First-principles data

According to PBEsol, a single Mo adatom on Ta(110) with Ti in a quarter of its top layer (remark: the added element's arrangement is assumed) has a nearest-neighbour distance to Ta at the preferred adsorption site of 2.45 Å, a height h at the preferred adsorption site, above the top atom of the clean surface of 1.65 Å, a net atomic charge from Bader analysis at the most stable site of -0.54 e and an adatom spin moment magnitude (Hirshfeld) at the preferred adsorption site of 0.00 μ_B.

According to r²SCAN+rVV10, a single Cu adatom on one layer of pseudomorphic Ta on W(110) (remark: the added element's arrangement is assumed) has a nearest-neighbour distance to Ta at the saddle point for the most facile hop of 2.52 Å, a Δz from the clean surface's topmost atom, at the saddle point of the hop with the lowest activation energy of 2.07 Å, a net atomic charge from Bader analysis at the saddle of the easiest hop of -0.37 e and an absolute value of the Hirshfeld-projected spin moment on the adatom, easiest-hop TS of 0.00 μ_B.